| compound | symmetry | theory | result |
|---|---|---|---|
| Ca4Y3ScTe8 | R-3m | r2SCAN+rVV10 | magnitude of ms(Sc) with SOC 0.26 μ_B; total spin magnetization with SOC 0.49 μB per formula unit |
| Rb₂Ni₂NpS₄ | C2/m | r²SCAN | magnitude of ms(Ni) with SOC 1.02 μ_B; magnitude of ms(Np) with SOC 3.11 μ_B; total spin magnetization with SOC 0.88 μB per formula unit |
| CaUSi₂O₇ | C2 | r2SCAN+U | magnitude of ms(U) with SOC 1.58 μ_B; total spin magnetization with SOC 1.88 μB per formula unit |
| HfFeB₄ | Pbam | r²SCAN | magnitude of ms(Fe) with SOC 1.12 μ_B |
| MnInSnCl₅ | C2/c | r2SCAN+U+rVV10 | magnitude of ms(Mn) with SOC 4.34 μ_B |
| GdYPt4Sn2 | P-6m2 | r²SCAN | magnitude of ms(Gd) with SOC 7.02 μ_B |
| K₂NpHfS₄ | P2/m | r²SCAN | magnitude of ms(Np) with SOC 3.42 μ_B |
| WPd₆Ga | P4/mmm | r²SCAN | magnitude of ms(W) with SOC 0.00 μ_B; total spin magnetization with SOC 0.00 μB per formula unit |
| TiSn₂ | I4/mcm | r²SCAN | magnitude of ms(Ti) with SOC 0.64 μ_B |
| Ag₃IrBr₂F₆ | C2/m | r²SCAN | magnitude of ms(Ir) with SOC 0.56 μ_B |
| Ra₂LuCmO₆ | Fm3̄m | r²SCAN | absolute local spin moment on curium including SOC 4.95 μ_B; total spin magnetization with SOC 4.85 μB per formula unit |
| Zr₃TiSn₂ | Ibam | r²SCAN | magnitude of ms(Ti) with SOC 1.01 μ_B |
| IrPd₂Pt₆ | C2/m | r²SCAN | magnitude of ms(Ir) with SOC 0.00 μ_B; magnitude of ms(Pd) with SOC 0.00 μ_B; total spin magnetization with SOC 0.00 μB per formula unit |
| Cr₂Pt₉Au | P4/mmm | r²SCAN | magnitude of ms(Cr) with SOC 3.13 μ_B |
| CsSrUCl₆ | P3̄1c | r2SCAN+U | magnitude of ms(U) with SOC 2.62 μ_B; total spin magnetization with SOC 2.90 μB per formula unit |
| AgCu₂IrCl₈ | P1̄ | r²SCAN | magnitude of ms(Cu) with SOC 0.34 μ_B; magnitude of ms(Ir) with SOC 0.15 μ_B |